4H-CSi (P6$_{3}$mc, #186), boron-on-silicon substitution (BSi), 4H polytype, Si(h) site, q = -1, no phonon-carrier scattering, defect concentration 1×10²⁰ cm⁻³ by PBEsol (partly with r²SCAN force constants) + T-matrix and Boltzmann transport (remark: the same calculation in r2SCAN missed its lab check on dopants that give free carriers; the defect's scattering is probably a little low) → in-plane (⊥ c) lattice thermal conductivity at 300 K 377 W/(m·K), κ$_{L}$ ∥ c at 300 K 317 W/(m·K)
monoclinic Ga$_{2}$O$_{3}$, sulfur-on-oxygen substitution (SO), 3-fold O site with 2 octahedral Ga neighbors, q = 0, defect density 1e20 cm^-3, cell with b < c < a by r²SCAN + T-matrix and Boltzmann transport (remark: this method missed its lab check) → a-axis phonon thermal conductivity at 300 K 13.6 W/(m·K), lattice thermal conductivity along the b axis at 300 K 21.1 W/(m·K), lattice thermal conductivity perpendicular to the ab plane at 300 K 17.5 W/(m·K)
diamond (C), aluminum interstitial (Al$_{i}$), defect charge -1, concentration 1e20 cm⁻³, carrier-phonon scattering not included by PBEsol (partly with r²SCAN force constants) + T-matrix and Boltzmann transport (remark: the same calculation in r2SCAN missed its lab check on dopants that give free carriers; from a small supercell, whose images affect the defect strongly) → κ$_{L}$ (300 K, massless defect, IFC perturbation only) 593 W/(m·K)
wurtzite AlN (P63mc), Si on Al's site, charge +1, no free-carrier scattering, 1e20 defects/cm³, averaged over directions by HSE06 (partly with r²SCAN force constants) + T-matrix and Boltzmann transport (remark: the same calculation in r2SCAN missed its lab check on dopants that give free carriers; the defect's scattering is probably a little low) → LTC at 300 K with a 20 nm boundary MFP 34.8 W/(m·K), LTC at 300 K with a 100 nm boundary MFP 92.1 W/(m·K), LTC at 300 K with a 1000 nm boundary MFP 196 W/(m·K)
alpha-Al$_{2}$O$_{3}$ (R$\bar{3}$c, #167), iridium-on-aluminum substitution (IrAl), neutral defects at 1e20 cm⁻³ by PBEsol (partly with r²SCAN force constants) + T-matrix and Boltzmann transport (remark: the same calculation in r2SCAN missed its lab check) → in-plane (⊥ c) lattice thermal conductivity at 300 K 24.0 W/(m·K), κ$_{L}$ ∥ c at 300 K 24.0 W/(m·K)
GaInO$_{4}$Zn (R3m, #160), oxygen vacancies, ordered cell, site: O, coordination: 1 Zn + 3 In, defect charge: 0, directional avg. by r²SCAN + T-matrix and Boltzmann transport (remark: this method missed its lab check; the real, disordered material conducts heat much less well; a lower structure may have been missed; this charge state may not be the stable one) → κ$_{L}$ at 300 K with 1 × 10¹⁷ defects/cm³ 24.7 W/(m·K), lattice thermal conductivity at 300 K for a defect concentration of 1 × 10¹⁸ cm⁻³ 24.5 W/(m·K), phonon contribution to the thermal conductivity at 300 K with 1 × 10¹⁹ defects per cm³ 22.9 W/(m·K), lattice thermal conductivity κ$_{L}$ (300 K, 1e20 defects/cm³) 17.3 W/(m·K), κ$_{lat}$(300 K) at a defect concentration of 1×10²¹ cm⁻³ 9.22 W/(m·K)
diamond cubic Si (Fd$\bar{3}$m, #227), substitutional fluorine (FSi), off-centre F configuration, q = +1, n$_{def}$ = 1 × 10^20 cm^-3, phonon–electron scattering omitted by r²SCAN + T-matrix and Boltzmann transport (remark: this method missed its lab check on dopants that give free carriers; rough, as an atom is too loosely held to be harmonic) → LTC at 300 K with a 20 nm boundary MFP 11.9 W/(m·K), LTC at 300 K with a 100 nm boundary MFP 19.7 W/(m·K), LTC at 300 K with a 1000 nm boundary MFP 25.4 W/(m·K)
diamond-cubic Ge, substitutional yttrium (YGe), q = +1, Y relaxed off-site, no electron–phonon scattering by r²SCAN + T-matrix and Boltzmann transport (remark: this method missed its lab check on dopants that give free carriers; rough, as an atom is too loosely held to be harmonic; sensitive to a small gap between the defect's levels) → κ$_{L}$ at 300 K with 1 × 10¹⁷ defects/cm³ 59.9 W/(m·K), lattice thermal conductivity at 300 K for a defect concentration of 1 × 10¹⁸ cm⁻³ 57.0 W/(m·K), phonon contribution to the thermal conductivity at 300 K with 1 × 10¹⁹ defects per cm³ 45.1 W/(m·K), lattice thermal conductivity κ$_{L}$ (300 K, 1e20 defects/cm³) 21.9 W/(m·K)
c-BN, hydrogen-on-nitrogen substitution (HN), charge state +2, free-carrier scattering neglected by r²SCAN + T-matrix and Boltzmann transport (remark: this method missed its lab check on dopants that give free carriers; the defect's scattering is probably a little low) → κ$_{L}$ at 300 K with 1 × 10¹⁷ defects/cm³ 812 W/(m·K), lattice thermal conductivity at 300 K for a defect concentration of 1 × 10¹⁸ cm⁻³ 794 W/(m·K), phonon contribution to the thermal conductivity at 300 K with 1 × 10¹⁹ defects per cm³ 665 W/(m·K), lattice thermal conductivity κ$_{L}$ (300 K, 1e20 defects/cm³) 350 W/(m·K), κ$_{lat}$(300 K) at a defect concentration of 1×10²¹ cm⁻³ 125 W/(m·K)
periclase (MgO), boron-on-oxygen substitution (BO), q = +3, B relaxed off-site to a vacancy–interstitial-like geometry, no electron–phonon scattering, defect density 1e20 cm⁻³ by r²SCAN + T-matrix and Boltzmann transport (remark: this method missed its lab check on dopants that give free carriers) → phonon thermal conductivity at 300 K with the defect's mass mismatch but unchanged force constants 53.4 W/(m·K)